Calculated properties

orthorhombic BaO<sub>3</sub> in Aea2 was studied in derived from r²SCAN and from diffusion Monte Carlo on cohesion (with LDA's fixed nodes), where its E<sub>coh</sub>/V (DMC) equals 0.236 eV/Å³.
Within r2SCAN, a (0001) slab of hexagonal LuFe<sub>6</sub>Sn<sub>6</sub> in P6/mmm is found to have a surface energy per unit area of 0.99 J m⁻².
Within r²SCANh, of the electrons alone, at long wavelengths, orthorhombic CaPbZr<sub>2</sub>O<sub>6</sub> in Pmc2<sub>1</sub> is found to have an optical refractive index of 2.170 and a birefringence of 0.025.
Within r2SCAN, hexagonal RbVBr<sub>3</sub> in P6<sub>3</sub>/mmc is found to have a computed E<sub>g</sub> of 2.47 eV.
NbV3O8 in Cm was studied in r2SCAN, where its total magnetic moment per atom equals 0.33 μ_B/atom.
Within r2SCAN, spinel Lu<sub>2</sub>MnSe<sub>4</sub> is found to have a total magnetic moment per atom of 0.00 μ_B/atom.
rhombohedral Ca<sub>2</sub>RhCu<sub>3</sub> in R-3m was studied in r2SCAN, where its elastic shear modulus equals 36 GPa and its Young's modulus equals 96 GPa.
Within r²SCANh, LiSb3O4Cl2 in Amm2 is found to have a computed minimum direct band gap of 3.60 eV, a density ρ of 5.14 g/cm3 and an energy relative to competing phases of 33 meV atom⁻¹.
orthorhombic MoNiSi in Pnma was studied in r2SCAN, where its density ρ equals 8.06 g/cm3, its energy relative to competing phases equals 29 meV atom⁻¹, its cohesive energy equals 5.47 eV atom⁻¹ and its DOS at the Fermi level equals 0.55 per eV per atom.
A (0 1 0) slab of orthorhombic MnGeO<sub>3</sub> (manganese metagermanate) in Pnma was studied in r2SCAN, where its surface energy per unit area equals 1.20 J m⁻².
Within HSE06, double perovskite LiSm<sub>2</sub>OsO<sub>6</sub> (remark: 4f levels left out) is found to have a computed minimum direct band gap of 2.61 eV.
Within r2SCAN, V3GeC in Cmcm is found to have a mean atomic volume of 11.9 Å³/atom.
Within PBEsol, orthorhombic Sm<sub>2</sub>Co<sub>2</sub>Ga in Immm is found to have an elastic shear modulus of 30 GPa and a Young's modulus of 83 GPa.
orthorhombic Y<sub>3</sub>Co<sub>3</sub>Ga<sub>8</sub> in Immm was studied in PBEsol+DMFT at 600 K with a fixed double counting, paramagnetic, where its DMFT spectral gap in the paramagnetic state equals 0.0 eV, its mass enhancement m*/m from DFT+DMFT equals 1.62, its DMFT electronic specific heat coefficient per formula unit equals 38.1 mJ/(mol K²), its highest DMFT-calculated instantaneous local moment along the quantization axis equals 1.57 μB and its largest screened local moment along one axis from paramagnetic DMFT equals 0.71 μB.
monoclinic AlTa<sub>3</sub>O<sub>9</sub> in C2/c was studied in r2SCAN, where its elastic shear modulus equals 31 GPa and its Young's modulus equals 77 GPa.
A (1 1 0) slab of cubic HfNb<sub>2</sub>Mo in F-43m was studied in r2SCAN, where its E<sub>vac</sub> − E<sub>F</sub> equals 4.39 eV.